Computed values

SrNi2P2 [No. 139] / GGA-PBEsol / compression modulus: 64 GPa